DFT results

InSnO3F (space group Amm2)
functional: r²SCAN+rVV10 with independent particles and HSE06's gap, where absorption reaches 1 per μm
remark: 0.59 eV above the gap
absorption onset (α = 1 μm⁻¹): 3.41 eV

chalcopyrite ZnSnP2 (space group I-42d)
functional: r²SCAN with independent particles and r²SCAN's gap, where absorption reaches 1 per μm
absorption onset (α = 1 μm⁻¹): 1.32 eV